First-principles data

cubic BaSnO3 in Pm-3m was studied in MS2, where its calculated band gap Eg equals 1.21 eV. In the lab, it shows a band gap of 3.1 eV (perovskite). Within HSE06, Mn2FeO4 in C2/c is found to have a calculated band gap Eg of 2.14 eV. MoLaO4 in I41/a, tetragonal was studied in GW (G0W0@r2SCAN), where its calculated band gap Eg equals 1.17 eV. YBa2F8 in C2/m, monoclinic was studied in HSE06, where its calculated band gap Eg equals 0.12 eV. MnRbH2Cl8 in P-1, triclinic was studied in HSE06, where its calculated band gap Eg equals 1.26 eV. SnCuY3S7 in P63, hexagonal was studied in GW (G0W0@r2SCAN), where its calculated band gap Eg equals 2.79 eV. Within G0W0@r2SCAN with spin-orbit coupling, cubic Mo4GaS8 (on the r2SCAN structure) is found to have a calculated band gap Eg of 0.53 eV. Cu3AsO6 in C2/c, monoclinic was studied in HSE06, where its calculated band gap Eg equals 1.45 eV.